First-principles data

| crystal | system | method | remark | result |
|---|---|---|---|---|
| alpha-quartz SiO2 | vacancy on the O sublattice paired with F replacing O, μ_tot(q = 0) = 1 μB, μ_tot(q = -1) = 0 μB, q = 0 in a metastable atomic configuration | HSE06 hybrid DFT | it has rearranged away from the named sites; such energies were too low in their lab check | vertical emission energy for recombination of a conduction band electron with the defect in charge state 0 0.18 eV; vertical photoionisation energy for electron release from charge state -1 5.92 eV; vertical PL energy, valence band hole captured by the defect at q = -1 1.90 eV; vertical absorption energy for exciting a valence band electron to the defect at charge 0 7.64 eV |
| non-crystalline InGaZnO4 formed by cooling at 3 kelvin per picosecond | O atom (bonded to 1 In, 1 Ga and 2 Zn; 3.21 Å from the defect) at an O vacancy holding one H (charge +1; as H on metal; the missing O was bonded to 1 In, 1 Ga and 1 Zn; nearest metals Ga at 1.9 Å, Zn at 1.9 Å, In at 2.2 Å, Ga at 3.5 Å and Ga at 3.5 Å) | HSE06 on r2SCAN geometries | such values missed their lab check; a learned potential made the glass | C_Q (e²qQ/h) of ¹⁷O 2.73 MHz |
| the reaction AlCl3* → AlCl2* + Cl* on Al-terminated θ-CuAl2(001) precovered with 2.2 dmap per nm² | 1.83 nm² cell, dmap: 1-dimethylamino-2-propoxide | rev-vdW-DF2 | this method missed its lab check on clean surfaces' barriers; the layer rearranges into a higher form than its reference, and a lower one may exist; the clean surface's cell may differ in width | transition-state destabilisation relative to the clean surface, both energies referenced to the gas (positive = less stable) 0.10 eV |
| pristine Cu(111) | N atom (in C2H6N; bonded to 2 C, and to 2 Cu of the surface) of reacted Sn(NMe2)4 (split into C6H18N3Sn (on Cu) and C2H6N (on Cu)), adsorbate coverage of 0.67 per nm² | r2SCAN on r2SCAN+rVV10 geometries | other products may be lower | ground-state partial charge on N from Bader analysis -1.14 e; atoms-in-molecules (AIM) charge on N with the core vacancy present and its charge counted -1.15 e; increase in the adsorbate's Bader electron population with the core hole (an overestimate of the charge transfer) 0.63 |
| gas-phase dissociative ionization e⁻ + SnMe2(NMe2) → SnMe2 + NMe2⁺ (rearranged) + 2 e⁻ | - | ωB97M-V//ωB97X-D3(BJ) | not checked against measurements | thermochemical threshold at 0 K 7.30 eV |
| AlH(CH3)2_ad on the mixed Al–Ni termination of NiAl(110) already covered by Ni adatoms at an areal density of 22.4 nm⁻² | slab area 0.94 × 10⁻¹⁴ cm² per cell | rev-vdW-DF2 | the surface itself rearranges; the program warned about an electronic state; the layer rearranges into a higher form than its reference, and a lower one may exist; an adsorbed state may be short-lived; it may split as it lands | nearest surface Ni distance from adsorbate Al 2.44 Å; nearest surface Ni distance from adsorbate C 2.00 Å; nearest surface Ni distance from adsorbate H 1.56 Å; longest intra-adsorbate Al-C bond length 2.23 Å; adsorbate Al–H bond length 1.83 Å |
| gas-phase dissociative ionization e⁻ + ScCl2(OtBu) → ScCl2 + OtBu⁺ (rearranged) + 2 e⁻ | - | PBE0-D3(BJ)//ωB97X-D3(BJ) | not checked against measurements | thermochemical threshold at 0 K 11.03 eV |
| reaction of Si(OSiH3)2F–OSiH3 (model compound for SiO2) with H3PO4 and the H3O⁺ ion that cleaves the Si–O linkage in water | 3 additional explicit water molecules, 1 M preassociated etchant, associative pathway | ωB97M-V/SMD//B3LYP-D4 | this method missed its lab check | free energy of the product complex with respect to the isolated reactants at 25 °C 44.0 kJ mol⁻¹ |